At the r2SCAN meta-GGA level, a vacancy of Sc next to interstitial H in cubic Sc2O3 (space group Ia-3) (charge -2, C1 symmetry, local vibrational mode: the 2nd highest of 3, a bend or wag of H across its bond to O) shows an isotope shift of the harmonic wavenumber (¹⁸O in place of ¹⁶O at an O 0.98 Å from the defect's H) of -1.7 cm-1.

According to r2SCAN meta-GGA, a S–vacancy defect pair (S_N–V_Ga) in α-gallium mononitride (charge -2, Cs symmetry, local vibrational mode: the 2nd highest of 4, in a phonon gap) (remark: its lab check passed, but had no case like this) has an isotope shift of the harmonic wavenumber (³⁴S in place of ³²S at the defect's S) of -5.4 cm-1.

At the r2SCAN meta-GGA level, a Ti–H defect pair (Ti_Hf–H_i) in orthorhombic hafnium dioxide (HfO2) (space group No. 29) (charge +2, C1 symmetry, local vibrational mode: the highest of 3, mainly a stretch of O-H) shows an isotope shift of the harmonic wavenumber (D in place of the defect's H) of -966.7 cm-1, a harmonic H/D wavenumber ratio (D in place of the defect's H) of 1.375 and an isotope shift of the harmonic wavenumber (¹⁸O in place of ¹⁶O at an O 0.97 Å from the defect's H) of -11.2 cm-1.

At the r2SCAN meta-GGA level, a C substitutional on As in B3 aluminium arsenide (charge -1, Td symmetry, local vibrational mode: the 4th highest of 4, mostly of atoms other than the defect's C, 3-fold degenerate, in a phonon gap) (remark: its lab check passed, but had no case like this) shows an isotope shift of the harmonic wavenumber (¹³C in place of ¹²C at the defect's C) of -1.0 cm-1.

At the r2SCAN meta-GGA level, an Al–Si defect pair (Al_La–Si_La) in hexagonal lanthanum(III) oxide (space group No. 164) (charge -1, C1 symmetry, local vibrational mode: the highest of 7, mainly a stretch of O-Al) (remark: its lab check passed, but had no case like this; the structure may be metastable in r2SCAN) shows an isotope shift of the harmonic wavenumber (³⁰Si in place of ²⁸Si at the defect's Si) of -0.9 cm-1 and an isotope shift of the harmonic wavenumber (¹⁸O in place of ¹⁶O at an O 1.77 Å from the defect's Al) of -11.8 cm-1.

At the r2SCAN meta-GGA level, a C–O defect pair (C_Ge–O_i) in germanium-I (at the measured lattice, charge 0, Cs symmetry, local vibrational mode: the 3rd highest of 5) shows an isotope shift of the harmonic wavenumber (¹³C in place of ¹²C at the defect's C) of -19.4 cm-1.

At the r2SCAN meta-GGA level, a La–H defect pair (La_Zr–H_i) in hafnium zirconate (HfZrO4) (space group No. 7) (polar orthorhombic phase, Hf and Zr in alternate (001) planes, charge -2, C1 symmetry, local vibrational mode: the 3rd highest of 3) shows an isotope shift of the harmonic wavenumber (D in place of the defect's H) of -289.9 cm-1, a harmonic H/D wavenumber ratio (D in place of the defect's H) of 1.346 and an isotope shift of the harmonic wavenumber (¹⁸O in place of ¹⁶O at an O 2.21 Å from the defect's H) of -1.7 cm-1.